DFT results

F on O's site in amorphous Ga2O3, at an O site originally bonded to Ga at 1.82 Å, Ga at 1.84 Å, Ga at 1.89 Å by HISS (remark: a learned potential made the glass; not checked against measurements; one site in one model) → Fermi level, counted upwards from the conduction band minimum, at which the ion takes two electrons and parts into a neutral O vacancy and a distant ion (charge +1) -0.41 eV
Cl on O's site in amorphous In-Ga-Zn oxide (In:Ga:Zn = 1:2:1), at an O site originally bonded to Ga at 1.95 Å, Ga at 1.98 Å, Zn at 2.03 Å, In at 2.16 Å by DD-PBE0 (remark: a learned potential made the glass; not checked against measurements; one site in one model; may include the glass's own relaxation) → Fermi level, counted upwards from the conduction band minimum, at which the ion takes two electrons and parts into a neutral O vacancy and a distant ion (charge +1) 0.06 eV
O-site F dopant in amorphous InGaZnO (In/Ga/Zn = 5/1/3), site mean by HSE06 (remark: a learned potential made the glass; not checked against measurements; the sites that gave a value needn't be typical; some of the neutral vacancies are shallow in r2SCAN, and may ionise in a larger cell) → Fermi level, counted upwards from the conduction band minimum, at which the ion takes two electrons and parts into a neutral O vacancy and a distant ion (charge +1) 0.92 eV
F_O defect in amorphous InGaZnO4 with a low mass density of 5.24 g cm⁻³, where the host O had one 1.87 Å bond to Ga and two bonds to In of 2.11 and 2.15 Å by HSE06 (remark: a learned potential made the glass; not checked against measurements; one site in one model; it settled at another place or with other bonds) → Fermi level, counted upwards from the conduction band minimum, at which the ion takes two electrons and parts into a neutral O vacancy and a distant ion (charge +1) 0.15 eV
F on O's site in amorphous In2O3, at an O site originally bonded to In at 2.15 Å, In at 2.17 Å, In at 2.20 Å, In at 2.33 Å by r2SCAN (remark: a learned potential made the glass; not checked against measurements; one site in one model) → Fermi level, counted upwards from the conduction band minimum, at which the ion takes two electrons and parts into a neutral O vacancy and a distant ion (charge +1) 1.16 eV
F_O defect in a-In-Ga-O (In/Ga = 1/5), in place of an O atom that was bonded to four Ga atoms at 1.89, 1.93, 2.06 and 2.28 Å by DD-PBE0 (remark: a learned potential made the glass; not checked against measurements; one site in one model; includes a lasting rearrangement of the glass) → Fermi level, counted upwards from the conduction band minimum, at which the ion takes two electrons and parts into a neutral O vacancy and a distant ion (charge +1) 0.18 eV
O-site F dopant in amorphous InGaZnO (In/Ga/Zn = 1/3/2), nearest neighbors of the original O atom: Ga (1.84 Å), Zn (1.98 Å), Ga (2.01 Å), Zn (2.16 Å) by DD-PBE0 (remark: a learned potential made the glass; not checked against measurements; one site in one model) → Fermi level, counted upwards from the conduction band minimum, at which the ion takes two electrons and parts into a neutral O vacancy and a distant ion (charge +1) -0.38 eV
F_O defect in a-In-Zn-O (In/Zn = 5/1), O site, d(Zn–O) = 1.86, 1.98 Å and d(In–O) = 2.04 Å in the defect-free cell by HISS (remark: a learned potential made the glass; not checked against measurements; one site in one model) → Fermi level, counted upwards from the conduction band minimum, at which the ion takes two electrons and parts into a neutral O vacancy and a distant ion (charge +1) 0.02 eV